crystal & space group & method & result \\
\hline
Mo₄AgGeC₂ & P6̄m2 & MACE-MPA-0 (machine-learned potential) & elastic stiffness c44 72.50 GPa; isotropic Poisson ratio (VRH) 0.334; polycrystalline P-wave velocity 5.368 km s⁻¹; polycrystalline transverse sound velocity 2.683 km s⁻¹; Debye temperature (elastic) 377.2 K \\
Ag2Zn2AlGaS6 & P1 & DFT-r2SCAN & polycrystalline transverse sound velocity 2.478 km s⁻¹; Debye temperature (elastic) 301.2 K \\
Zr₄Ir₇Ge₆ & Im3̄m & PET-OMat-S (machine-learned potential) & isotropic shear modulus μ (Hill approximation) 93.00 GPa; Hill-averaged Young's modulus 240.5 GPa; elastic stiffness c11 309.1 GPa; elastic stiffness c12 136.1 GPa; elastic stiffness c44 97.58 GPa; isotropic Poisson ratio (VRH) 0.293 \\
Sr2PbO4 & Cmce & SevenNet-0 (machine-learned potential) & highest phonon frequency at q = 0 for the cell used in the calculation 587.2 cm^-1 \\